| Compound | Symmetry | Case | Theory | Remark | Result |
|---|---|---|---|---|---|
| intermetallic Au6InSn | Pmmm | - | rMS-RPBEl | - | density of electronic states g(E) within roughly 0.4 eV on either side of the Fermi level 0.337 states/eV per atom |
| HfNbTaTiC4 | P-1 | -2.4% biaxial strain in the (100) plane, other dimensions held | BEEF-vdW | - | density of electronic states g(E) within roughly 0.4 eV on either side of the Fermi level 0.283 states/eV per atom |
| hafnium niobium nitride (Hf3NbN4) | Fmmm | - | r²SCAN | - | density of electronic states g(E) within roughly 0.4 eV on either side of the Fermi level 0.292 states/eV per atom; energy per atom referenced to the Pmmm atomic arrangement -11.20 meV per atom |
| lanthanum lutetium antimonide (La5LuSb6) | C2/m | - | GGA-PBEsol | - | density of electronic states g(E) within roughly 0.4 eV on either side of the Fermi level 0.211 states/eV per atom |
| SnSiCo6Ge4 | P6/mmm | - | MS-PBEl | doubtful | density of electronic states g(E) within roughly 0.4 eV on either side of the Fermi level 0.394 states/eV per atom |
| Nb4IrRhAl6 | P-3m1 | - | MS2 | - | density of electronic states g(E) within roughly 0.4 eV on either side of the Fermi level 0.545 states/eV per atom |
| platinum nickel selenide (Pt3NiSe8) | R-3m | - | GFN1-xTB (tight binding) | - | density of electronic states g(E) within roughly 0.4 eV on either side of the Fermi level 0.553 states/eV per atom |
| C12H12Br4CuN2 | P-1 | +0.8% (100) biaxial strain | DFT-LDA | doubtful: a missing or small moment may come from starting with too little spin, or none | density of electronic states g(E) within roughly 0.4 eV on either side of the Fermi level 0.096 states/eV per atom |
| C14H8AgP6O2 | P-1 | under an applied pressure of 3 GPa | rev-vdW-DF2 | - | density of electronic states g(E) within roughly 0.4 eV on either side of the Fermi level 0.099 states/eV per atom |
| Al | R-3m | - | TPSS | - | density of electronic states g(E) within roughly 0.4 eV on either side of the Fermi level 0.230 states/eV per atom |
| Pd2PtCd2Se8 | C2/m | - | vdW-DF | - | density of electronic states g(E) within roughly 0.4 eV on either side of the Fermi level 0.321 states/eV per atom |
| Hf11Ru | Immm | - | GGA-PBEsol | - | density of electronic states g(E) within roughly 0.4 eV on either side of the Fermi level 1.060 states/eV per atom |